At the PET-OMat-S (machine-learned potential) level, GeS<sub>2</sub> (No. 205) (remark: doubtful: it includes the strain energy of another functional's geometry) shows a total energy with respect to the P3121 structure of 325.7 meV per atom.